rev-vdW-DF2 on r2SCAN+rVV10 geometries gives isolated Bi atom on substrate-free 1T-TiS2 single layer with a cross-layer S vacancy pair on nearest-neighbour top and bottom sites (remark: not checked against measurements; the empty opening is metastable; assumes that the spin changes freely) a through-sheet diffusion barrier from where the atom lands of 1.38 eV.
HSE06+rVV10 on r2SCAN+rVV10 geometries predicts that isolated Rh atom on substrate-free 1T-SnS2 single layer with a cross-layer S vacancy pair on nearest-neighbour top and bottom sites (remark: not checked against measurements) has a through-sheet diffusion barrier from where the atom lands of 2.29 eV.
r2SCAN+rVV10 predicts that one Ti atom on free-standing monolayer 1H-WS2 with one S vacancy in the upper face (remark: not checked against measurements) has a penetration barrier from above, relative to the landing site of 4.94 eV and a penetration barrier from below, relative to the landing site of 2.59 eV.
r2SCAN+rVV10 gives one Ni atom on free-standing monolayer h-BN with a six-atom hole (one ring) whose 6 rim atoms each carry one H (remark: not checked against measurements; the atom pulls one of the sheet's from its place; leaving the opening costs more) a through-sheet diffusion barrier from where the atom lands of 0.65 eV.
RPBE on r2SCAN+rVV10 geometries gives single Pd atom on freestanding pristine monolayer HfSe2 in the 1T phase (remark: not checked against measurements; may not be converged) a through-sheet diffusion barrier from where the atom lands of 1.85 eV.
HSE06+rVV10 on r2SCAN+rVV10 geometries predicts that one Ir atom on free-standing monolayer 1H-MoS2 with two S vacancies, one in each face and as close as they can be, at 6% biaxial tension (remark: not checked against measurements; assumes that the spin changes freely) has a through-sheet diffusion barrier from where the atom lands of 0.31 eV.
rev-vdW-DF2 on r2SCAN+rVV10 geometries gives single K atom on freestanding pristine monolayer TiS2 in the 1T phase (remark: not checked against measurements) a through-sheet diffusion barrier from where the atom lands of 5.81 eV.
rev-vdW-DF2 on r2SCAN+rVV10 geometries gives single Pb atom on freestanding pristine monolayer TiS2 in the 1T phase (remark: not checked against measurements) a through-sheet diffusion barrier from where the atom lands of 4.74 eV.